Within optB88-vdW//rev-vdW-DF2, NHNH* dissociation to NHN* + H* at the (0001) surface of ruthenium (remark: not checked against measurements) is found to have a reaction energy at infinite separation of the adsorbed species of -0.13 eV.
Within RPBE//rev-vdW-DF2, the elementary step CH<sub>2</sub>CHCHC* → CHCHCHC* + H* at the Co/Si-terminated (100) surface of CoSi (remark: not checked against measurements) is found to have a reaction energy at infinite separation of the adsorbed species of 0.06 eV.
Within optB88-vdW//rev-vdW-DF2, the reaction BHF2* → BHF* + F* on Mo(110) (remark: not checked against measurements) is found to have a reaction energy at infinite separation of the adsorbed species of -0.25 eV.
Within RPBE//rev-vdW-DF2, the reaction Ta(N(CH3)2)3(NH2)* → Ta(N(CH3)2)2(NH2)* + N(CH3)2* on N-terminated ε-TaN(10-11) (remark: this method puts whole depositions too far uphill) is found to have a reaction energy at infinite separation of the adsorbed species of -0.97 eV.
Within HSE06-D3(BJ)//r2SCAN+rVV10, the reaction O-H* + SiH(NMe2)3 → O-SiH(NMe2)2* + HNMe2 (SiH(NMe2)3 = tris(dimethylamino)silane) on methylated amorphous SiO<sub>2</sub> as a model for SiOCH, with 2.8 Si–CH<sub>3</sub> nm⁻² and 1.4 OH nm⁻² (1.45 nm² cell) (remark: not checked against measurements; one patch of a glass that a learned potential made; the slab may have a lower form) is found to have a reaction energy to the fully separated products, referenced to the separated reactants of -1.11 eV.
the reaction Ir(acac)3* + H* → Ir(acac)2* + Hacac* on Ir(111) (Hacac: acetylacetone (enol), acac: acetylacetonate) was studied in r2SCAN+rVV10//rev-vdW-DF2 (remark: this method puts whole depositions too far uphill), where its reaction energy at infinite separation of the adsorbed species equals -1.02 eV.
Within rev-vdW-DF2//r2SCAN+rVV10, the reaction H(g) + H* → H2(g) (abstraction by a radical) at a surface Si atom that is rebonded to a step on H-terminated Si(001)-(2×1) stepped surface whose SB step edges are rebonded (4.73 nm² cell) (remark: not checked against measurements) is found to have a reaction energy with both reactants and products at infinite separation of -1.28 eV, a reaction energy ΔE, separated reactants → adsorbed products (before desorption) of -1.32 eV and an energy of desorption of the gaseous product of 0.04 eV.
CH<sub>2</sub>C(CH<sub>2</sub>)NH<sub>2</sub>(ad) → CH<sub>2</sub>C(CH)NH<sub>2</sub>(ad) + H(ad) on β-Mo<sub>2</sub>N(001) (Mo/N-terminated) was studied in optB88-vdW//rev-vdW-DF2 (remark: not checked against measurements; the program warned about an electronic state), where its reaction energy at infinite separation of the adsorbed species equals -0.15 eV.
the reaction SiH2Cl2* → SiH2Cl* + Cl* on Ni/Si-terminated NiSi(111) precovered with 1.9 acac per nm² (1.54 nm² cell, acac: acetylacetonate) was studied in optB88-vdW//rev-vdW-DF2 (remark: not checked against measurements), where its reaction energy at infinite separation of the adsorbed species equals -1.07 eV.
the surface reaction cyclo[CH(SiH<sub>3</sub>)CHCHCHCH](ads) → Cp(ads) + SiH<sub>3</sub>(ads) on Si-terminated hexagonal MoSi<sub>2</sub>(10-11) was studied in rev-vdW-DF2 (remark: not checked against measurements), where its reaction energy at infinite separation of the adsorbed species equals -0.23 eV.
Within rev-vdW-DF2, the reaction Ni(tmeda)Cl2* + BH2* → Ni(tmeda)Cl* + BH2Cl* on Ni(111) (tmeda: tetramethylethylenediamine) (remark: this method puts whole depositions too far uphill) is found to have a reaction energy at infinite separation of the adsorbed species of -0.78 eV.
Within r2SCAN+rVV10//rev-vdW-DF2, the reaction HMe-amd* → Me-amd* + H* on Ru/Si-terminated CsCl-type RuSi(110) (HMe-amd: N,N'-dimethylacetamidine, Me-amd: N,N'-dimethylacetamidinate) (remark: not checked against measurements) is found to have a reaction energy at infinite separation of the adsorbed species of -0.33 eV.
the surface reaction Si<sub>3</sub>H<sub>8</sub>(ads) + Cl(ads) → SiH<sub>3</sub>SiH<sub>2</sub>SiH<sub>2</sub>(ads) + HCl(ads) on Si-terminated IrSi(011) (lattice parameters b < a < c) was studied in optB88-vdW//rev-vdW-DF2 (remark: not checked against measurements; an adsorbate has partly split), where its reaction energy at infinite separation of the adsorbed species equals -0.52 eV.
Within RPBE//rev-vdW-DF2, CH<sub>3</sub>C(O)NCH* dissociation to CH<sub>3</sub>C(O)NC* + H* at the (111) surface of rhodium (remark: not checked against measurements) is found to have a reaction energy at infinite separation of the adsorbed species of -0.51 eV.
Within optB88-vdW//rev-vdW-DF2, RhCl(PF3)2* + Al(CH3)2* → Al(CH3)2Cl* + Rh(PF3)2* on RhAl(110) (Al/Rh termination) (remark: this method puts whole depositions too far uphill) is found to have a reaction energy at infinite separation of the adsorbed species of -1.00 eV.
The reaction Al-N + H2 → Al-H + H-N of one molecule with one Al-N bond in glassy AlN (at one 2.04 Å bond picked for a low transition state, with the attacked Al bonded to 4 N, and the leaving N to 4 Al at angles of 87°, 114° and 116° to the bond) was studied in PBE0-D3(BJ) on r2SCAN+rVV10 geometries (remark: the same calculation in r2SCAN+rVV10 missed its lab check on reaction energies; a learned potential made the glass; the search is unsure in glasses with a metal), where its net reaction energy E<sub>rxn</sub> (reference: molecule in vacuum and empty glass matrix, negative values favorable) equals -0.06 eV.